crystal; system; functional; remark; result
amorphous InGaZnO4 generated with a cooling rate of 3 K/ps; "Ga atom (bonded to 4 O; 3.83 Å from the defect) at interstitial H (charge -1; as a hydroxyl; nearest metals Ga at 2.4 Å, Zn at 2.6 Å, Ga at 2.6 Å, In at 2.7 Å and In at 2.9 Å)"; LAK on r2SCAN geometries; "such values missed their lab check; a learned potential made the glass; metals trap two of the electrons, and in HSE06 such forms are almost never as stable as charge +1; includes a lasting rearrangement of the glass"; gallium-71 quadrupolar coupling C_Q 21.7 MHz
amorphous HfO2 with 6.7 OH/nm²; "reaction Hf(NMe2)4 → HfC8H24N4(H)* (in which the surface's O-H bond parts, with what it took from the surface in brackets; Hf(NMe2)4 = tetrakis(dimethylamido)hafnium) at a full inhibitor layer of ethanol (bound by EtOH + OH* → C2H5O* + H2O; 5.9 per nm²), less one molecule per cell,, A = 1.19 nm² per cell"; r2SCAN+rVV10; "not checked against measurements; a product has no bond to the surface, and might desorb; one patch of a glass that a learned potential made"; adsorbed-product state energy with respect to the isolated reactants -0.23 eV
methylated a-SiO2 (SiOCH model) with 2.8 Si-CH3 and 1.4 OH per nm²; "MoO2Cl2 adsorbed on a full inhibitor layer of acetic acid (bound by AcOH + OH* → C2H3O2* + H2O; 0.7 per nm²), A = 1.45 nm² per cell"; r2SCAN+rVV10; "one patch of a glass that a learned potential made; the slab may have a lower form"; "minimum Mo(molecule)–O(surface) distance 2.77 angstrom; vertical position of the precursor's Mo atom relative to the topmost non-hydrogen atom of the unperturbed layer, positive above 0.3 angstrom; net QTAIM (Bader) charge of the adsorbed species -0.01 e"
C2/Mo(111); -; optB88-vdW//rev-vdW-DF2; the same calculation in rev-vdW-DF2 missed its lab check; formation energy w.r.t. CH4(g) + H2(g) 1.65 eV